Computed values

Within MACE-MPA-0 (machine-learned potential), LaPdGeN (space group P4/nmm) (remark: without LO-TO splitting) is found to have a highest Γ-point phonon frequency of 522 cm⁻¹.
germanium-III was studied in DFT (PBEsol) (remark: without LO-TO splitting), where its highest Γ-point phonon frequency equals 283 cm⁻¹. In experiments on Ge (diamond, Fd-3m), the highest zone-centre phonon is 300.6 cm⁻¹ (Raman).
HfSH2 (space group R3m) (on the lattice of HfSeH2) was studied in HSE06 hybrid DFT (remark: without LO-TO splitting), where its highest Γ-point phonon frequency equals 1406 cm⁻¹.
HfWSi2C4 (space group P3m1) was studied in DFT (PBEsol) (remark: without LO-TO splitting), where its highest Γ-point phonon frequency equals 747 cm⁻¹.
Within DFT-LDA, divanadium carbide (space group R-3m) (remark: without LO-TO splitting) is found to have a highest Γ-point phonon frequency of 752 cm⁻¹.
Within MACE-MPA-0 (machine-learned potential), Si5C3 (space group R3m) (-2% uniaxial deformation along [0001]) (remark: without LO-TO splitting) is found to have a highest Γ-point phonon frequency of 694 cm⁻¹.
Sr2AuIn3 (space group Cm) was studied in PET-OMat-S (machine-learned potential) (remark: without LO-TO splitting), where its highest Γ-point phonon frequency equals 142 cm⁻¹.
Sr2PdH4 (space group I4/mmm) (cell parameters taken from Ca2PdH4) was studied in HSE06 hybrid DFT (remark: without LO-TO splitting), where its highest Γ-point phonon frequency equals 1832 cm⁻¹.
Within HSE06 hybrid DFT, RbKZn2P2 (space group P-3m1) (remark: without LO-TO splitting) is found to have a highest Γ-point phonon frequency of 316 cm⁻¹.
Within SevenNet-0 (machine-learned potential), CrPt2Ni2 (space group C2/m) (cell parameters taken from WPt2Ni2) (remark: doubtful: it relaxed to a cell whose proportions differ from the given one's by over 8%; without LO-TO splitting) is found to have a highest Γ-point phonon frequency of 201 cm⁻¹.
Within SevenNet-0 (machine-learned potential), BaGaGeF (space group P4/nmm) (remark: without LO-TO splitting) is found to have a highest Γ-point phonon frequency of 231 cm⁻¹.
CdHgZn2S4 (space group R3m) (-4.5% uniaxial deformation along [11-20]) was studied in MACE-MPA-0 (machine-learned potential) (remark: without LO-TO splitting), where its highest Γ-point phonon frequency equals 312 cm⁻¹.